Computed values

Crystal; Space group; System; Method; Remark; Result; experimental value
InTlSr₂Br₅Cl; P1, triclinic; -; optB88-vdW; doubtful: it includes the strain energy of another functional's geometry; formation energy -1.9 eV/atom; -
SnCaTeO₆; P312, trigonal; -; r2SCAN meta-GGA; without LO-TO splitting; maximum zone-center phonon frequency (no LO-TO splitting) 687 cm⁻¹; -
IrCoZnGa; F-43m; -; r2SCAN meta-GGA; -; "density of states within about 0.2 eV of the Fermi energy 0.325 states/eV per atom; mean Fermi speed 6.792 10⁵ m/s"; -
Cd₂CaCs₂Se₄; C2/m, monoclinic; (010) in-plane biaxial strain of -2%; DFT (PBEsol); -; V/N 30 Å3/atom; -
Hg3S2Se; Cmc21; -; SevenNet-l3i5 (machine-learned potential); -; V/N 28 Å3/atom; -
Ir₆CoFe₂; P3̄1m, trigonal; -; r2SCAN meta-GGA; -; net magnetic moment μ 0.9 μB/atom; -
HfTiZnIn; P4mm; -; HSE06 hybrid DFT; -; minimum optical phonon frequency ω_min at the Γ point (imaginary modes negative) 96.63 cm⁻¹; -
Ga₂ZnO₄ spinel; -; under uniaxial strain of -1.5% in the [111] direction; HSE06+BSE; -; BSE refractive index at 589 nm 2.017; unstrained Ga2ZnO4 (spinel, Fd-3m): refractive index 1.936 (single crystal, at 800 nm, ellipsometry)
V₂Zn₃O₈; P1̄, triclinic; at a pressure of 5 GPa; r2SCAN meta-GGA; -; "lattice constant a 5.147 Å; lattice constant b 5.144 Å; cell length c 6.601 Å; theoretical density 4.740 g cm⁻³; average nearest-neighbor distance 1.760 Å; smallest first-neighbour distance of vanadium 1.669 Å"; V2Zn3O8 (Cmce) at ambient pressure: density 5000 kg/m³
Ga₂In₃B₂P₇; R3m, rhombohedral; -; r2SCAN+SOC; doubtful: the gap is so narrow that the bands may be crossed or inverted; calculated minimum direct band gap 0.046 eV; -
Ga₄InAgS₄Se₄; P4̄2m, tetragonal; +0.75% shear, axes [110] and [001]; WC; -; calculated band gap 0.3 eV; -
CrAu₂O₂; P3̄m1, trigonal; (0001) in-plane biaxial strain of +1%; MS-PBEl; -; V/N 13 Å3/atom; -
Ga₂AlLa₃Sr₃Si₃; C2, monoclinic; -; HSEsol; -; calculated band gap 0.0 eV; -
CsBaBr3; I4/mcm; -; HSE06 hybrid DFT; -; conduction-band effective mass 0.39 m_e; -
m-NbLaO₄; -; under uniaxial strain of -0.8% in the [001] direction; WC; -; "strain energy 0.428 meV per atom; σ_uniaxial (tensile > 0) -1.302 GPa"; -
Ta₂Ca₄O₉; P6₃/m, hexagonal; -; r2SCANh+SOC; -; calculated band gap 5.9 eV; -